Simulation summary

formula & symmetry & method & result \\
\hline
intermetallic RhIrAl4 & C2/m, monoclinic & DFT-r2SCAN & Drude plasma frequency 4.62 eV; √⟨v_F²⟩ 7.89 ×10⁵ m/s; ρ·λ 18.7 ×10⁻¹⁶ Ω m²; lowest Drude plasma frequency 2.84 eV; ħω_p (max) 6.55 eV; electrical resistivity times electron mean free path (ρ·λ) for transport along the best axis 9.52 ×10⁻¹⁶ Ω m² \\
TmCoSi2 & Cmcm & DFT-r2SCAN & Drude plasma frequency 4.85 eV; √⟨v_F²⟩ 5.83 ×10⁵ m/s; ρ·λ 12.5 ×10⁻¹⁶ Ω m²; lowest Drude plasma frequency 2.82 eV; ħω_p (max) 6.00 eV; electrical resistivity times electron mean free path (ρ·λ) for transport along the best axis 8.32 ×10⁻¹⁶ Ω m² \\
strontium aluminum germanide Sr2Al2Ge3 & C2/m, monoclinic & DFT-r2SCAN & Drude plasma frequency 2.13 eV; √⟨v_F²⟩ 3.60 ×10⁵ m/s; ρ·λ 41.7 ×10⁻¹⁶ Ω m²; lowest Drude plasma frequency 1.41 eV; ħω_p (max) 2.72 eV; electrical resistivity times electron mean free path (ρ·λ) for transport along the best axis 25.8 ×10⁻¹⁶ Ω m² \\
intermetallic YAu2InGa & P4/nmm, tetragonal & DFT-r2SCAN & Drude plasma frequency 5.52 eV; √⟨v_F²⟩ 7.45 ×10⁵ m/s; ρ·λ 12.8 ×10⁻¹⁶ Ω m²; lowest Drude plasma frequency 5.35 eV; ħω_p (max) 5.61 eV; electrical resistivity times electron mean free path (ρ·λ) for transport along the best axis 12.1 ×10⁻¹⁶ Ω m² \\
silver gold vanadium sulfide Ag2AuV3S6 & P-62m, hexagonal & DFT-r2SCAN & Drude plasma frequency 0.44 eV; √⟨v_F²⟩ 1.61 ×10⁵ m/s; ρ·λ 472 ×10⁻¹⁶ Ω m²; lowest Drude plasma frequency 0.32 eV; ħω_p (max) 0.61 eV; electrical resistivity times electron mean free path (ρ·λ) for transport along the best axis 267 ×10⁻¹⁶ Ω m² \\
scandium manganese boride Sc2MnB6 & Pbam, orthorhombic & DFT-r2SCAN & Drude plasma frequency 1.44 eV; √⟨v_F²⟩ 2.32 ×10⁵ m/s; ρ·λ 62.4 ×10⁻¹⁶ Ω m²; lowest Drude plasma frequency 1.34 eV; ħω_p (max) 1.54 eV; electrical resistivity times electron mean free path (ρ·λ) for transport along the best axis 56.4 ×10⁻¹⁶ Ω m² \\
strontium silver zinc silicide Sr2AgZn4Si3 & P-4m2, tetragonal & DFT-r2SCAN & Drude plasma frequency 4.29 eV; √⟨v_F²⟩ 6.90 ×10⁵ m/s; ρ·λ 19.5 ×10⁻¹⁶ Ω m²; lowest Drude plasma frequency 2.78 eV; ħω_p (max) 4.87 eV; electrical resistivity times electron mean free path (ρ·λ) for transport along the best axis 15.2 ×10⁻¹⁶ Ω m² \\
strontium scandium palladium phosphide Sr2ScPd7P3 & I-4m2, tetragonal & DFT-r2SCAN & Drude plasma frequency 3.07 eV; √⟨v_F²⟩ 4.27 ×10⁵ m/s; ρ·λ 23.6 ×10⁻¹⁶ Ω m²; lowest Drude plasma frequency 1.24 eV; ħω_p (max) 3.65 eV; electrical resistivity times electron mean free path (ρ·λ) for transport along the best axis 16.7 ×10⁻¹⁶ Ω m² \\
intermetallic Ca3Ag2AuIn3 & P-62m, hexagonal & DFT-r2SCAN & Drude plasma frequency 4.38 eV; √⟨v_F²⟩ 5.77 ×10⁵ m/s; ρ·λ 16.4 ×10⁻¹⁶ Ω m²; lowest Drude plasma frequency 3.94 eV; ħω_p (max) 5.15 eV; electrical resistivity times electron mean free path (ρ·λ) for transport along the best axis 12.5 ×10⁻¹⁶ Ω m² \\
intermetallic NiPtZn2 & I4/mmm, tetragonal & DFT-r2SCAN & Drude plasma frequency 6.78 eV; √⟨v_F²⟩ 8.96 ×10⁵ m/s; ρ·λ 10.1 ×10⁻¹⁶ Ω m²; lowest Drude plasma frequency 5.87 eV; ħω_p (max) 8.31 eV; electrical resistivity times electron mean free path (ρ·λ) for transport along the best axis 6.86 ×10⁻¹⁶ Ω m² \\
chromium iron boride CrFeB2 & Amm2, orthorhombic & DFT-r2SCAN & Drude plasma frequency 3.96 eV; √⟨v_F²⟩ 3.93 ×10⁵ m/s; ρ·λ 12.6 ×10⁻¹⁶ Ω m²; lowest Drude plasma frequency 3.88 eV; ħω_p (max) 4.08 eV; electrical resistivity times electron mean free path (ρ·λ) for transport along the best axis 11.8 ×10⁻¹⁶ Ω m² \\
intermetallic Sc3Fe2Ga6 & Pnma, orthorhombic & DFT-r2SCAN & Drude plasma frequency 0.96 eV; √⟨v_F²⟩ 1.14 ×10⁵ m/s; ρ·λ 66.7 ×10⁻¹⁶ Ω m²; lowest Drude plasma frequency 0.92 eV; ħω_p (max) 0.99 eV; electrical resistivity times electron mean free path (ρ·λ) for transport along the best axis 63.2 ×10⁻¹⁶ Ω m² \\
intermetallic Ba3Mg8Ag3 & Immm, orthorhombic & DFT-r2SCAN & Drude plasma frequency 3.26 eV; √⟨v_F²⟩ 4.76 ×10⁵ m/s; ρ·λ 24.3 ×10⁻¹⁶ Ω m²; lowest Drude plasma frequency 2.99 eV; ħω_p (max) 3.40 eV; electrical resistivity times electron mean free path (ρ·λ) for transport along the best axis 22.4 ×10⁻¹⁶ Ω m² \\
HfZr & C2/m & DFT-r2SCAN & Drude plasma frequency 4.04 eV; √⟨v_F²⟩ 4.62 ×10⁵ m/s; ρ·λ 14.6 ×10⁻¹⁶ Ω m²; lowest Drude plasma frequency 3.99 eV; ħω_p (max) 4.14 eV; electrical resistivity times electron mean free path (ρ·λ) for transport along the best axis 12.8 ×10⁻¹⁶ Ω m² \\
Hf2CoGa & P21/m & DFT-r2SCAN & Drude plasma frequency 2.32 eV; √⟨v_F²⟩ 2.70 ×10⁵ m/s; ρ·λ 26.5 ×10⁻¹⁶ Ω m²; lowest Drude plasma frequency 2.11 eV; ħω_p (max) 2.51 eV; electrical resistivity times electron mean free path (ρ·λ) for transport along the best axis 23.3 ×10⁻¹⁶ Ω m² \\
scandium nickel silicide Sc2Ni3Si5 & Ibam, orthorhombic & DFT-r2SCAN & Drude plasma frequency 3.14 eV; √⟨v_F²⟩ 4.40 ×10⁵ m/s; ρ·λ 23.8 ×10⁻¹⁶ Ω m²; lowest Drude plasma frequency 2.60 eV; ħω_p (max) 3.40 eV; electrical resistivity times electron mean free path (ρ·λ) for transport along the best axis 20.4 ×10⁻¹⁶ Ω m² \\
Sr8IrGa2 & C2/m & DFT-r2SCAN & Drude plasma frequency 1.68 eV; √⟨v_F²⟩ 2.18 ×10⁵ m/s; ρ·λ 41.8 ×10⁻¹⁶ Ω m²; lowest Drude plasma frequency 1.34 eV; ħω_p (max) 2.11 eV; electrical resistivity times electron mean free path (ρ·λ) for transport along the best axis 27.5 ×10⁻¹⁶ Ω m² \\
intermetallic Ca4Rh7Bi6 & Im-3m, cubic & DFT-r2SCAN & Drude plasma frequency 2.63 eV; √⟨v_F²⟩ 4.00 ×10⁵ m/s; ρ·λ 30.2 ×10⁻¹⁶ Ω m² \\
gold indium antimonide AuInSb2 & P2/m, monoclinic & r2SCAN+rVV10 & Drude plasma frequency 5.99 eV; √⟨v_F²⟩ 8.89 ×10⁵ m/s; ρ·λ 13.2 ×10⁻¹⁶ Ω m²; lowest Drude plasma frequency 4.52 eV; ħω_p (max) 6.84 eV; electrical resistivity times electron mean free path (ρ·λ) for transport along the best axis 10.8 ×10⁻¹⁶ Ω m² \\
Ca4Au3Ga & Pmm2 & DFT-r2SCAN & Drude plasma frequency 3.53 eV; √⟨v_F²⟩ 4.28 ×10⁵ m/s; ρ·λ 19.2 ×10⁻¹⁶ Ω m²; lowest Drude plasma frequency 2.77 eV; ħω_p (max) 4.20 eV; electrical resistivity times electron mean free path (ρ·λ) for transport along the best axis 15.2 ×10⁻¹⁶ Ω m² \\
intermetallic LuAl & Pbcm, orthorhombic & DFT-r2SCAN & Drude plasma frequency 2.55 eV; √⟨v_F²⟩ 2.71 ×10⁵ m/s; ρ·λ 23.2 ×10⁻¹⁶ Ω m²; lowest Drude plasma frequency 2.16 eV; ħω_p (max) 3.14 eV; electrical resistivity times electron mean free path (ρ·λ) for transport along the best axis 16.2 ×10⁻¹⁶ Ω m² \\
intermetallic Sc3Mn2Ga6 & Pnma, orthorhombic & DFT-r2SCAN & Drude plasma frequency 0.97 eV; √⟨v_F²⟩ 1.21 ×10⁵ m/s; ρ·λ 68.8 ×10⁻¹⁶ Ω m²; lowest Drude plasma frequency 0.86 eV; ħω_p (max) 1.09 eV; electrical resistivity times electron mean free path (ρ·λ) for transport along the best axis 57.1 ×10⁻¹⁶ Ω m² \\
Hf2VIr3 & R-3m & DFT-r2SCAN & Drude plasma frequency 3.69 eV; √⟨v_F²⟩ 3.35 ×10⁵ m/s; ρ·λ 12.8 ×10⁻¹⁶ Ω m²; lowest Drude plasma frequency 3.57 eV; ħω_p (max) 3.93 eV; electrical resistivity times electron mean free path (ρ·λ) for transport along the best axis 11.9 ×10⁻¹⁶ Ω m² \\
SrIrAl2 & R3m & DFT-r2SCAN & Drude plasma frequency 4.41 eV; √⟨v_F²⟩ 6.77 ×10⁵ m/s; ρ·λ 18.6 ×10⁻¹⁶ Ω m²; lowest Drude plasma frequency 1.59 eV; ħω_p (max) 5.28 eV; electrical resistivity times electron mean free path (ρ·λ) for transport along the best axis 13.3 ×10⁻¹⁶ Ω m² \\